Computed values

| Crystal | Symmetry | Method | Formation energy [eV/atom] |
|---|---|---|---|
| AuHf3N | #63 | r2SCAN | -1.12 |